{"compound": "B33 HfNi", "space_group": "Cmcm, No. 63", "method": "r2SCAN", "mass density [g/cm3]": 12.32, "decomposition energy (negative if stable) [meV/atom]": -75, "cohesive energy [eV/atom]": 6.01, "DOS at the Fermi level [per eV per atom]": 0.56}
{"compound": "Mg25Zn7S32", "space_group": "P-43m", "system": "no spin", "method": "r²SCANh", "mass density [g/cm3]": 2.47}